Simulation summary

formula  symmetry  functional  calculated energy band gap [eV]
KLiTe  P4/nmm  HSE  3.27
V7Ru  #229  N12-SX  0.00